1. Ga2InRh2La3 (#38): GGA-PBEsol mean distance from Ga to its 10 nearest neighbours 3.116 Å